First-principles data

[LAK on r2SCAN geometries] amorphous indium gallium zinc oxide with an atomic ratio of In:Ga:Zn = 1:3:6, O atom (bonded to 1 Ga and 2 Zn; 2.64 Å from the defect) at interstitial H (charge -1; as H on metal; nearest metals Ga at 1.6 Å, Zn at 1.9 Å, Zn at 2.6 Å, Ga at 2.7 Å and Ga at 3.1 Å) (remark: such values missed their lab check; a learned potential made the glass; usually not the lowest form at this charge): ¹⁷O quadrupolar coupling constant C_Q = 3.86 MHz
[optB86b-vdW on r2SCAN geometries] titanium(IV) carbide (space group Fm-3m, #225), Cu(i) diffusion (remark: not checked against measurements): migration energy for three-dimensional diffusion = 2.02 eV, formation energy of the highest transition state for Cu migration, referenced to bulk Cu = 7.54 eV, E_int − E_min, with E_int for the true interstitial and E_min for the lowest-energy form, on a host site = 0.44 eV, migration barrier for purely interstitial diffusion, without occupying a host lattice site = 1.58 eV
[hybrid DFT (HSE06)] near-interface O vacancy with added SH, for a-Al2O3 on a-InGaZnO4, 0.2 Å into the amorphous InGaZnO4 from interface 1 (remark: one site in one model; the passivant doesn't stay bonded at the defect; this method missed its lab check): isotropic hyperfine coupling constant A_iso of the 33S nucleus with the most spin density, charge state +2 = 146.8 MHz
[LAK + Boltzmann transport] Si-terminated C11b MoSi2(112) with a flat, clean surface, cut with its top layer 0.65 Å above the next (Mo) layer, primitive surface cell (remark: the same calculation in r2SCAN missed its lab check on pure metals): 1 - p (0 for a specular surface) = 0.752, direction-averaged (ρ − ρ_bulk)·d per surface of a thick film = 103.27 μΩ cm nm, one surface's contribution to (ρ − ρ_0)d in a thick film with current along [11-1] = 183.63 μΩ cm nm, one surface's contribution to (ρ − ρ_0)d in a thick film with current along [1-10] = 20.90 μΩ cm nm, diffuse scattering fraction 1 - p before relaxation (0 for specular scattering) = 0.770, dρ/d(1/t) per surface in the thick-film limit for specularity parameter p = 0 = 137.41 μΩ cm nm
[ωB97M-V without VV10//ωB97X-D3(BJ)] gaseous RuMeCl, name: chloro(methyl)ruthenium (remark: not checked against measurements; a ground state's spin is unsure): mean static electronic polarizability volume α′ = 10.3 Å³
[scalar-relativistic MP2] isolated neutral Si–Rb atom pair, lowest electronic state found, relative to the separate atoms (remark: not checked against measurements): interaction energy ΔE_int at 1.3 Å = 36.15 eV, interaction energy ΔE_int at 1.4 Å = 24.75 eV, interaction energy ΔE_int at 1.5 Å = 17.09 eV, interaction energy ΔE_int at 1.6 Å = 11.93 eV, interaction energy ΔE_int at 1.8 Å = 5.982 eV, interaction energy ΔE_int at 2 Å = 3.044 eV
[transition-state theory on RPBE with r2SCAN+rVV10's prefactor] lone W adatom on an Ni-doped W(110) surface (1/4 of top-layer sites substituted) (remark: not checked against measurements; the added element's arrangement is assumed): hopping rate per path in the easiest direction at 25 °C = 4.6e-11 s⁻¹, hopping rate per path in the easiest direction at 100 °C = 1.7e-06 s⁻¹, hopping rate per path in the easiest direction at 250 °C = 0.29 s⁻¹, hopping rate per path in the easiest direction at 400 °C = 220 s⁻¹
[rev-vdW-DF2] SiBr3Cl/TiSi2(021) adsorption system (C49 phase, Si outermost layer, axes ordered a < c < b) (remark: this method missed its lab check on binding energies): harmonic free energy of adsorption at 10 Pa and 200 °C = 0.87 eV, harmonic free energy of adsorption at 10 Pa and 300 °C = 1.13 eV, harmonic free energy of adsorption at 10 Pa and 400 °C = 1.39 eV